Simulation summary

Formula; Space group; Case; Method; Remark; Result
Sc3AlO6; R-3; interstitial Ru; the study of a defect (r2SCAN, against HSE06's band edges); -; "ΔE_f of the defect at midgap under optimal growth conditions for its formation 4.32 eV; E_f(Ru_i) at E_F = E_VBM + E_g/2 with μ_Ru at its elemental value 4.32 eV"
Dy3RuGa3; C2/m; -; r2SCAN meta-GGA; -; heat of formation -0.69 eV atom⁻¹
Cu2WTe4; I-42m; elements: metals; r2SCAN+rVV10; another defect is cheaper; minimum site-exchange energy of two unlike atoms 2.32 eV
KLiSn2; P-1; -; r2SCAN+rVV10; -; "density 3.78 g/cm^3; E_compound − E_competing phases 86 meV per atom; E_coh 2.65 eV atom⁻¹"
AgCu9Be5Si5Te20; I-4; -; r2SCAN+rVV10; -; heat of formation -0.19 eV atom⁻¹
CsLi2AlO3; Ama2; -; r2SCAN meta-GGA; -; heat of formation -2.37 eV atom⁻¹
LiHg2InTe4; I-42m; -; r2SCAN+rVV10; -; "density 6.37 g/cm^3; E_compound − E_competing phases 4 meV per atom; E_coh 2.40 eV atom⁻¹"
TlGa3As4; I-42m; -; r2SCAN+rVV10; -; heat of formation -0.29 eV atom⁻¹